| Formula | Space group | Theory | Formation energy [eV/atom] |
|---|---|---|---|
| Mg2Zr5O12 | P1 | r2SCAN meta-GGA | -3.56 |